First-principles data

crystal	system	method	remark	isotropic C-13 HFC of the atom with the most spin, q = -1 [MHz]
C_i near SiO2 on polar-face 4H-SiC (model 3)	3.6 Å into the 4H-SiC from interface 2, the C face, (000-1), of 4H-SiC against SiO2, bonded to 1 C + 3 Si at charge +2, bonded to 1 C + 3 Si at charge -2	HSE	one site in one model; its depth differs with its charge; this method missed its lab check	66.4